compound, space group, system, theory, γ_surf [J m-2]
Li3Mg8Ag, C2/m, (44-1) surface, r2SCAN, 0.8
Fe₄Sb₁₂Sr(110) surface, "Im3̄, no. 204", -, r2SCAN, 0.8
Ca₃SSe₂(010) surface, "Cc, no. 9", -, r2SCAN+rVV10, 0.6
LaO₂Y(022̄1) surface, "R3̄m, no. 166", -, r2SCAN, 0.8
TiVW₂(015) surface, "Immm, no. 71", -, r2SCAN, 3.0
CaAg3Ga2, Cmmm, (131) surface, r2SCAN, 0.9
Au₆LiMg₈(112̄3) surface, "R3̄, no. 148", -, r2SCAN, 0.8
K2HgGeTe4, I-42m, (211) surface, r2SCAN, 0.2